First-principles data

- Ru(0001), with a quarter layer of O in hcp hollows (2×2), surface Ru atom (bonded to 9 Ru, and to Cl of the adsorbate; 1.2 Å below the adsorbate-free surface's top heavy atom; one of 4 alike) beside reacted SnCl4 (split into Cl3Sn (on O and Ru) and Cl (on Ru)), coverage 0.99 per nm²: PBEsol ΔSCF on r²SCAN+rVV10 geometries (remark: its lab check passed, but had no case like this; other products may be lower) Ru 3d5/2 binding energy (referenced to the Fermi level, calibrated to one measured line) 279.74 eV, ruthenium 3d5/2 core-electron binding energy shift (ΔCEBE) from the same level in the substrate -0.26 eV
- bare (110) face of RuAl, surface Ru atom (bonded to H, 6 Al and 4 Ru; level with the adsorbate-free surface's top heavy atom; one of 2 alike) beside reacted B2H6 (split into B2H4 (on Ru) and 2 × H (on Ru)), coverage 1.00 per nm²: r²SCAN ΔSCF on r²SCAN+rVV10 geometries (remark: its lab check passed, but had no case like this; its calibration, in a metal, may not carry over; other products may be lower) Ru 3d5/2 binding energy (referenced to the Fermi level, calibrated to one measured line) 278.59 eV
- bare Pt(111) surface, Ru atom (in C9H9O3Ru; bonded to 7 C, and to Pt of the surface) of the adsorbed product of the step Ru(dmbd)(CO)3 → C9H9O3Ru* + H* (Ru(dmbd)(CO)3 dissociates at a C-H bond of one of the diene's methyls; dmbd = 2,3-dimethylbutadiene), coverage 0.94 per nm²: RPBE ΔSCF on r²SCAN+rVV10 geometries (remark: its lab check passed, but had no case like this; the program warned about the relaxation's electronic state; its calibration, in a metal, may not carry over; the product may have lower forms; less sure for a transition metal in a compound) Ru 3d5/2 binding energy (referenced to the Fermi level, calibrated to one measured line) 280.50 eV
- Mo(110), with half a layer of O in threefold hollows (2×1), Ru atom (in C8H10O2Ru; bonded to 6 C, and to O and 2 Mo of the surface) of reacted tricarbonyl(2,3-dimethylbutadiene)ruthenium (split into C8H10O2Ru (on Mo and O) and CO (on Mo)), coverage 0.89 per nm²: RPBE ΔSCF on r²SCAN+rVV10 geometries (remark: its lab check passed, but had no case like this; its calibration, in a metal, may not carry over; other products may be lower; less sure for a transition metal in a compound) Ru 3d5/2 binding energy (referenced to the Fermi level, calibrated to one measured line) 280.59 eV